Calculated properties

PBE+U predicts that Cd3Cr4O6F6 [I-43m] has a net spin moment of 0.63 μ_B/atom.
PBE gives LaNdBi2 [R-3m, #166] (ε_biax = +1.5% in the (0001) plane) a net spin moment of 0.80 μ_B/atom.
r2SCAN predicts that Sr2LuV2O7 [I4mm, #107] has a net spin moment of 0.00 μ_B/atom.
RPBE predicts that B2 FeAl ([001] axis strained uniaxially by +2%) has a net spin moment of 0.37 μ_B/atom.
LAK gives Nb2WCrN4 [Pmm2] a net spin moment of 0.24 μ_B/atom.
r²SCAN+rVV10 predicts that La2FeAlO6 [R-3, #148] (ε_biax = +3% in the (0001) plane) has a net spin moment of 0.50 μ_B/atom.
PBE predicts that Fe5Pt2Ni3 [P2/m, #10] has a net spin moment of 1.60 μ_B/atom.
PBE+U gives CsCdVF6 [Imma, #74] a net spin moment of 0.00 μ_B/atom.
PBE predicts that Ti2TaWCo8 [R3m, #160] (ε_biax = +1% in the (0001) plane) has a net spin moment of 0.22 μ_B/atom.
PBE predicts that Li4MnCo3O8 [R-3m, #166] (ε_biax = -3% in the (0001) plane) has a net spin moment of 0.12 μ_B/atom.
BLYP predicts that Ba2HfMnO6 [P4/mmm] (remark: not the ground state) has a net spin moment of 0.30 μ_B/atom.
PBEsol predicts that CeNiAs [P6_3/mmc, #194] has a net spin moment of 0.26 μ_B/atom.
r2SCAN predicts that CoSn2P2O10 [P2_1/c, #14] has a net spin moment of 0.20 μ_B/atom.
LAK predicts that L10 MnGa (ε_biax = +0.5% in the (001) plane) has a net spin moment of 1.45 μ_B/atom.
PBE predicts that Ba2ZnOsO6 [Fm-3m] has a net spin moment of 0.20 μ_B/atom.
r2SCAN predicts that NiVNb2O8 [Cm, #8] has a net spin moment of 0.08 μ_B/atom.